## Cs2HgSnS4 (space group P-1, No. 2)
r²SCAN+rVV10 results
formation energy from the elements: -0.9 eV/atom